Simulation summary

We ran r2SCAN+rVV10 on a surface O atom (bonded to 4 Cu; 2.5 Å below the surface's top heavy atom; one of 4 alike) of clean Cu2O(111) slab (remark: another termination may be more stable; the surface is metastable, as it has a lower form) and found that its min. O-Cu bond distance is 1.85 Å and its maximum bond distance r_max(O–Cu) is 1.91 Å.
When an O atom (bonded to 3 Cu of the surface) of reacted O3 (split into O2 (on Cu) and O (on Cu)) on clean Cu(111) (at a coverage of 1.14/nm²) is calculated with r2SCAN+rVV10 (remark: other products may be lower), the shortest O–Cu bond length to the surface is 1.86 Å, the distance from O to the farthest surface Cu atom bonded to it is 1.87 Å and the vertical position with respect to the top non-H surface atom prior to adsorption is 1.1 Å.